DFT results

- calcium nitride bromide (R-3m): r2SCAN calculated band gap 2.77 eV
- SnBiSbSe4 (I-4m2): rSCAN (remark: doubtful: it includes the strain energy of another functional's geometry) formation energy -0.26 eV per atom